Simulation summary

HSE06 predicts that interstitial O near the interface of amorphous HfO2 on amorphous InGa3Zn2O8 (2.5 Å into the amorphous HfO2 from interface 1, bonded to 2 Hf + 1 O at charge +2, bonded to 3 Hf + 1 Zn at charge -2) (remark: one site in one model; the defect moves or rebonds away from this site; this method missed its lab check) has an a_iso (17O, atom with the most spin, q = -1) of -40.1 MHz. r2SCAN+rVV10 gives a perovskite-type SrTiO3/SrHfO3 superlattice with (001) interfaces (period of 1 + 3 cation planes, relaxed to zero stress, Pc symmetry) (remark: not checked against measurements) an average Sr bond length of 2.706 Å, a shortest Sr bond length of 2.500 Å, an effective coordination number of Sr of 8.9, a maximum displacement d_max of Sr from its ideal site of 0.21 Å, an average Ti bond length of 1.926 Å and a shortest Ti bond length of 1.855 Å. DD-r2SCAN + one-dimensional multiphonon theory with HSE06 coupling gives Mn on Hf's site in HfSiO4 (space group I41/amd) (net spin 3 μB at charge 0 and 4 μB at charge -1) (remark: from an extrapolated curve; other routes probably dominate; such values missed their lab check badly, and real capture can be far faster) a direct multiphonon hole capture cross-section at 300 K, charge state -1 of 1.4e-19 cm². rev-vdW-DF2 predicts that subsurface interstitial B under the Rh(110) surface (1.6 B atoms/nm², most stable site 2.15 to 4.3 Å deep) has a maximum displacement of the host atoms of 0.18 Å and a host deformation energy of 0.87 eV. PBEsol predicts that diffusion of the interstitial C along the coincidence interface of RuAl(110) with Si-terminated 3C-SiC(111) (matched at 13:20 surface cells, rotated by 16.1°, SiC strained by 0.8% and -1.3%) (remark: the same calculation in r2SCAN missed its lab check; an idealized interface) has a migration activation energy E_a,m parallel to [001] of 1.54 eV, a migration activation energy E_a,m parallel to [1-10] of 1.54 eV, a minimum migration barrier over directions, relative to the bulk value of -0.19 eV and a migration barrier in the easiest direction minus the bulk's, plus the segregation energy of -0.26 eV. B3LYP-D4/C-PCM gives TS-1 of the aqueous oxidation of the Si–Ge bond of SiH(GeH3)(OH)–GeH3 (cluster representing SiGe) by H2SO5 (3 further explicit waters, etchant at 1 mol/L, its parts already together, multistep oxidation; at this point: Si-O forms and H transfer) a Si–Ge distance to the leaving group of 2.397 Å, an imaginary frequency (absolute value) of 34 cm⁻¹, an interatomic distance r(Si-O) for the developing bond of 3.410 Å and a ∠(incoming group···central atom–leaving group) of 80 degrees. optB86b-vdW on r2SCAN geometries gives diffusion of interstitial Pt in NiSi2 (space group No. 225) (remark: not checked against measurements) a migration barrier in all three dimensions of 2.13 eV and a highest saddle-point energy along the Pt diffusion path relative to bulk Pt of 3.01 eV. ωB97M-V/SMD//B3LYP-D4 with no outer waters gives aqueous [Y(C5H7O2)(OH)(H2O)5]⁺ (square antiprismatic, singlet, ligand bound by 2 carbonyl O; ligand, in any protonation state: acetylacetonate) a lowest Wiberg bond order from Y to the ligand's carbonyl O of 0.37, a highest Wiberg bond order from Y to the ligand's carbonyl O of 0.40, a Wiberg bond index (WBI) between Y and the hydroxo ligand of 0.63, a min. Y–O(aqua) Wiberg bond order (WBO) of 0.25 and a max. WBI(Y–OH2) of 0.28. optB88-vdW//rev-vdW-DF2 gives the surface reaction CH3CH2OH* → CH2CH2OH* + H* over Ir(111) at a Me-amd coverage of 2.5 per nm² (1.61 nm² cell, Me-amd: N,N'-dimethylacetamidinate) (remark: the same calculation in rev-vdW-DF2 missed its lab check on clean surfaces' barriers) an E_a from the adsorbed reactant of 1.18 eV and a reverse activation barrier from the separately adsorbed products of 0.90 eV. ωB97X-D3(BJ) gives the gas-phase ligand exchange WH2Cl3 + AlH3 → WH3Cl2 + AlH2Cl a length of the reacting Al–H bond in the second reactant of 1.59 Å, a Mayer bond index for the Al-H bond that reacts in the second reactant of 0.95 and a q_Hirshfeld(Al) in reactant 2 of 0.49 e. ωB97M-V/SMD//B3LYP-D4 gives Si–Si bond oxidation by H2O2 in the presence of HCl in water (SiH2(SiH3)-SiH3 cluster model of Si) (3 extra waters included explicitly, relative to the preassociated etchant at 1 M, single-step oxidation path) (remark: this method missed its lab check) a log10 of the Eyring rate constant per bond (s⁻¹) at 25 °C and 1 M preassociated etchant of -10.6. rev-vdW-DF2 predicts that AlH3(N(CH3)3) adsorbed on Al-terminated γ-TiAl(110) precovered with 6.6 I per nm² (supercell area of 1.37 nm²) (remark: the layer rearranges into a higher form than its reference, and a lower one may exist; it may split as it lands; may include a further rebuilding of the surface) has a minimum Al(ads)-Al(surf) bond distance of 3.02 Å, a shortest H–Al bond length between adsorbate and surface of 1.75 Å, a shortest H–Ti bond length between adsorbate and surface of 1.87 Å, a d(Al–N) in the adsorbate of 2.10 Å, a d(C–N) in the adsorbate of 1.49 Å and a maximum Al-H bond length within the adsorbate of 1.94 Å. ωB97M-V/SMD//B3LYP-D4 predicts that the reaction of neutral HF with SiF3-CH2NH2 in water that breaks the Si-C bond (cluster model of an as-made or post-plasma low-k film) (3 additional explicit H₂O, etchant at 1 mol L⁻¹, associative reaction path) (remark: this method missed its lab check) has a ΔE_elec of the product complex vs. separated reactants of -241.8 kJ mol⁻¹. HSE06 gives B on Ga's site next to Cd on Ga's site in wurtzite GaN (space group P63mc) (charge 0, spin 1/2, about C1 symmetry, nucleus: Ga with 4 N at 1.93 to 2.03 Å, 2.03 Å from the atom with the most spin) (remark: the isotropic part lacks core polarization) an isotropic hf interaction constant a of ⁶⁹Ga of -88.8 MHz and an anisotropic part (A∥ − a_iso)/2 of the ⁶⁹Ga hyperfine interaction of 0.97 MHz. PBEsol on HSE06 geometries predicts that a W-for-Ga substitution (W_Ga) in β-Ga2O3 (space group No. 12) (charge 0, spin 3/2, on the Ga site with 6 O at a mean 2.00 Å, about Cs symmetry, nucleus: Ga with 6 O at 1.93 to 2.09 Å, 3.13 Å from the atom with the most spin, mean of 2 alike) has a ⁶⁹Ga quadrupole coupling constant of 11.7 MHz and a spin density integrated over the atom's Voronoi cell of 0.017 electrons. r²SCAN predicts that a Ga atom (bonded to 5 O; 3.04 Å from the defect) at an O vacancy holding one H (charge -1; as H on metal; the missing O was bonded to 1 In and 2 Ga; nearest metals In at 1.5 Å, Ga at 2.1 Å, Ga at 2.1 Å, In at 3.2 Å and Ga at 3.4 Å) in a-In-Ga-O (cation ratio In:Ga = 2:1) (remark: not checked against measurements; a learned potential made the glass; the structure isn't a minimum in HSE06; it may ionize in a larger cell; metals trap two of the electrons, and in HSE06 such forms are almost never as stable as charge +1; without the cell's charged background, about 0.2 eV higher per unit of positive charge; with the core hole its sign may differ) has an initial-state Ga 1s core-level binding energy shift relative to the Ga average in the defect-free film of 0.05 eV and a Ga 1s binding energy shift in the initial-state approximation, relative to the same atom without the defect of -0.11 eV. HSE06 on r2SCAN geometries gives Si3Ge (P-4m2) doped with beryllium to 7.5×10²⁰ cm⁻³ (2.08% of the silicon sites) (ordered alloy, neutral dopants (periodic supercell), site neighbored by 2 Si and 2 Ge, pristine r2SCAN lattice, site symmetry mm2, spin-orbit coupling excluded) (remark: this method missed its lab check; another form is close in energy, and other methods may prefer it) a calculated doping-induced change in the separation of the host-like conduction and valence band edges of -0.147 eV. LAK ΔSCF on r2SCAN geometries gives a Zn atom (neighbours O at 1.98, 2.00 and 2.02 Å; H at 1.62 Å; nearest metal Zn at 2.80 Å; 1.62 Å from the defect) at an O vacancy holding two H (charge 0; as two H on metals; the missing O was bonded to 1 In and 3 Zn; nearest metals Zn at 1.8 Å, In at 1.8 Å, Zn at 2.2 Å, Zn at 2.7 Å and In at 3.2 Å) in a-In-Zn-O (cation ratio In:Zn = 1:2) (remark: not checked against measurements; a learned potential made the glass) a Zn 2p XPS binding energy shift vs. the mean over Zn atoms in the defect-free film of 0.11 eV. HSE06 on r2SCAN geometries gives the 36 Ga atoms in amorphous indium gallium zinc oxide with an atomic ratio of In:Ga:Zn = 1:2:1 (no defects, quench #5) (remark: such values missed their lab check; a learned potential made the glass) an average absolute nuclear quadrupole coupling constant C_Q of ⁷¹Ga across all sites of 17.8 MHz, an average absolute nuclear quadrupole coupling constant (C_Q) of ⁷¹Ga for the 27 sites with 4-fold oxygen coordination of 18.4 MHz and an average absolute nuclear quadrupole coupling constant (C_Q) of ⁷¹Ga for the 9 sites with 5-fold oxygen coordination of 15.7 MHz. HSE06 gives vanadium (V, which isn't a vacancy) on Zr's site in monoclinic ZrO2 (space group P21/c) (charge -2, spin 3/2, about C1 symmetry, nucleus: O with 3 Zr at 2.10 to 2.23 Å and 1 V at 2.26 Å, 2.26 Å from the atom with the most spin) a smallest-magnitude principal value of the ¹⁷O hyperfine tensor of -0.38 MHz, a principal component of A(¹⁷O) with the second-largest magnitude of -2.03 MHz, a ¹⁷O A-tensor eigenvalue of largest magnitude of -2.22 MHz and a core-polarization contribution to the ¹⁷O isotropic hyperfine coupling constant of 0.24 MHz. r2SCAN with a full core hole gives an O atom (neighbours Ga at 1.82 Å (which has 4 O), Ga at 1.88 Å (4 O), In at 2.28 Å (6 O); 2.59 Å from the defect) at an O vacancy (charge 0; the missing O was bonded to 2 In and 1 Ga; nearest metals In at 1.7 Å, In at 2.1 Å, Ga at 2.4 Å, Ga at 3.1 Å and Ga at 3.4 Å) in a-InGaZnO4 model prepared by cooling at 270 K/ps (remark: such values missed their lab check; a learned potential made the glass; the structure isn't a minimum in HSE06) a ΔE_onset (O K-edge XAS, relative to the same atom without the defect) of -0.25 eV and a centre-of-gravity shift of the O K-edge absorption spectrum with respect to the same atom in the defect-free cell of -0.23 eV. r²SCAN predicts that Be interstitial at the 90° Shockley partial dislocation in Si (space group No. 227) (Burgers vector 1/6⟨112⟩, line along ⟨110⟩, glide plane (111), core structure: glide set, with the single-period reconstruction, one defect per 15.4 Å of line) has a Be nearest-neighbour distance at the dislocation core (q = 0) of 2.13 Å, a Löwdin Q(Be), core site, charge state 0 of 1.37 e, a core-centre distance of the minimum-energy site, charge 0 of 2.7 Å and a percentage excess in Voronoi volume, in the pristine core, at its preferred site in charge state 0 of -0.1 %. r2SCAN+rVV10 gives the etch step (*As)2(*AsH)GaF → the surface without it + GaF(g) (GaF leaving; once the site has reacted with 1 HF) on (110) face of GaAs with no preadsorbed species (cell area 1.35 nm²) (remark: a structure isn't fully relaxed; it's only for a move to another site; the saddle may be that of another motion) a Ga-As distance at the transition state (a bond that the reaction breaks, shortest of 3) of 2.94 Å and a Ga-As distance at the transition state (a bond that the reaction breaks, longest of 3) of 5.20 Å. rev-vdW-DF2 gives Mg substituted for one Si atom in the top plane of the Si-terminated hexagonal MoSi2(10-11) surface (remark: this method missed its lab check on pure metals) an energy to replace one silicon atom with magnesium using the elemental solids as reservoirs of 0.14 eV and a segregation energy ΔE_seg referenced to a like site 4.5 Å beneath the surface (negative values favour this site) of -1.12 eV. r²SCAN gives an Na atom dissolved interstitially in amorphous Ti38B25N37 (optimized from starting points in the largest free-volume pockets, avg. over sites) (remark: a learned potential made the glass) a QTAIM charge of Na at the equilibrium position of 0.82 e, an atomic volume of Na at its relaxed site from Bader analysis of 7.2 Å^3, a magnetic moment of Na at rest of 0 μB and a nearest-neighbor distance of Na in the relaxed structure of 2.19 Å. HSE06 on r2SCAN+rVV10 geometries gives polar orthorhombic (Pca21) ZrO2 with Y on 12.5% of the cation sites and W on 6.25% of the cation sites (stress-free, one quasi-random Zr26Y4W2O64 cell, uniform polarization reversal with oxygen crossing the cation planes, through Pbcm) a calculated band-gap energy (at the transition state) of 3.4 eV. DD-PBE0 on HSE06 geometries predicts that W on Hf's site in HfO2 (space group Pca21) (charge -3, spin 1/2, about C1 symmetry, nucleus: O with 3 Hf at 2.03 to 2.15 Å, 3.11 Å from the atom with the most spin) (remark: the electron may be partly the host's own) has a ¹⁷O isotropic hyperfine coupling constant of -14.1 MHz, a ¹⁷O dipolar hyperfine coupling T (A∥ = a_iso + 2T) of -3.38 MHz, an e²qQ/h for ¹⁷O of 1.90 MHz and a spin density integrated over the atom's Voronoi cell of 0.030 electrons. r²SCAN gives the fcc Cu Σ9 (114)[1-10] symmetrical tilt grain boundary containing H (interstitial dopant, areal concentration 0.92×10¹⁸ m⁻²) (remark: a lower structure may exist) a closest H-Cu approach of 1.83 Å, a H solute Bader net charge of -0.29 e and a normal expansion relative to the clean grain boundary of 0.02 Å. optB88-vdW//rev-vdW-DF2 predicts that the reaction Si3H8* → SiH3SiH2SiH2* + H* on Si-terminated TaSi2(10-12) precovered with 7.9 Br per nm² (1.53 nm² cell) (remark: not checked against measurements; the surface itself rearranges; an adsorbed state may be short-lived; it may split as it lands; the layer rearranges into a higher form than its reference, and a lower one may exist; the layer has a lower arrangement that the search missed; may include a further rebuilding of the surface) has a reaction energy for separately adsorbed reactants and products of 0.15 eV. ωB97M-V//ωB97X-D3(BJ) gives the gas-phase dissociative ionization of the Co(CO)(NO)–tetrahydrofuran complex to Co(CO)(NO)⁺, free neutral THF and 2 electrons (thf: tetrahydrofuran) (remark: not checked against measurements; spin-contaminated) a 0 K thermochemical limit for the reaction of 8.22 eV. HSE06 gives the Sb-substituted Si dangling bond with N_2O back-bonds near the Si2N2O/Si(001) interface (distance from interface 2 into the amorphous Si2N2O: 3.4 Å) (remark: one site in one model; not checked against measurements) a passivation reaction energy (negative if exothermic) exchanging atoms with rhombohedral Sb and Si (Fermi level at mid-gap of Si) of 2.87 eV. RPBE//r2SCAN+rVV10 gives the reaction Mg-O-H* + GaMe3 → Mg-O-GaMe2* + CH4 (next cycle's ligand exchange; following O-H* + MgCp2 → O-Mg(C5H5)* + CpH and then O-Mg(C5H5)* + H2O → O-Mg(OH)* + CpH; the grafted Mg is bonded to two O and one OH of the surface) on α-cristobalite SiO2(101) with 4.9 single silanols per nm² (1.63 nm² cell) (remark: not checked against measurements; the starting surface has a lower form) a reactant adsorption energy (negative if bound) of -0.43 eV, a reaction energy after byproduct desorption, relative to the separated reactants of -0.65 eV, an energy change on going from infinitely separated reactants to surface-bound products, before any desorb of -0.58 eV and a volatile by-product desorption energy of -0.06 eV.